compound; space group; case; functional; density of states N(E) averaged over approximately EF ± 0.4 eV [states/eV per atom]
CuAl₇; C2/m, no. 12; point defect In_{Al} (site 1 of 4), site fraction 1/21; PBE+D3; 0.375